Simulation summary

SrUO4 (R-3m), (11-20) surface, 7.8 Å film | PBEsol+U | E_surf 0.88 J/m^2
Y4GeBi2Te (P2/m), neutral Bi_Te, 32-site supercell, all Δμ = 0 relative to the elemental phases | DFT (LDA) (remark: doubtful: it includes the strain energy of another functional's geometry) | ΔEf 1.23 eV
NbSn (Cmcm), (001)-oriented surface, 11.1-Å-thick slab | r²SCAN+SOC | WF 3.68 eV
β-tungsten diphosphide, Al_W, 25% Al-doped | DFT (LDA) | electronic DOS in a window of about ±0.4 eV centered on the Fermi energy 0.305 states/eV per atom
Pd5Ag4 (I4/mmm), neutral V_Pd (next to 6 Ag and 6 Pd), supercell of 27 atoms | DFT-PBEsol | electronic DOS in a window of about ±0.4 eV centered on the Fermi energy 0.728 states/eV per atom
Ba4SbAsH2 (Imma) | DFT-PBEsol | average electron effective mass 0.20 mₑ
germanium monosulfide, free-standing 2D crystal | optPBE-vdW (remark: doubtful) | electron affinity 4.13 eV
MnIr2Ga4 (C2/m) | DFT (r2SCAN) | magnetic moment per atom 0.49 μB per atom
InGeS3, neutral Ge_S (site 3 of 3) in a sheet, 30-site supercell, all Δμ = 0 relative to the elemental phases | DFT (r2SCAN) | ΔEf 2.39 eV
Nb4CrN5 (I4/m), (001)-oriented surface, 6.5-Å-thick slab | DFT-PBEsol | magnetic moment per atom 0.22 μB per atom
calcium nitride bromide (R-3m), neutral V_N, supercell of 28 atoms | DFT (r2SCAN) (remark: doubtful: the moment doesn't fit the electron count, so bands are partly filled on this k-mesh) | total spin magnetic moment of the cell 0.549 μB | highest spin moment of any atom 0.018 μB
SrCa2YPd (P4/mmm), neutral Sr_i, supercell of 30 atoms | HSEsol | electronic DOS in a window of about ±0.4 eV centered on the Fermi energy 0.824 states/eV per atom
AgAsO3 (C2/m), (110)-oriented surface, 4.1-Å-thick slab | HISS (remark: doubtful: it includes the strain energy of another functional's geometry) | E_surf 0.25 J/m^2
Na3SbCo2O6 (C2/m), (010)-oriented surface, 9.1-Å-thick slab | BLYP | WF 3.06 eV
D019 Co3Pt | DFT (r2SCAN) | cell volume per atom 12.0 Å³/atom
Ga2SnTe (I-42d), Cd_Ga, 12.5% Cd-doped | DFT (r2SCAN) | theoretical energy gap between occupied and unoccupied states 0.000 eV